[rev-vdW-DF2] NaTaOCl4 in C2/m, sheet, 1 layer: mean electron mass = 1.04 m_e
[r2SCAN meta-GGA] Cl2KTl in #160: mean electron mass = 1.28 m_e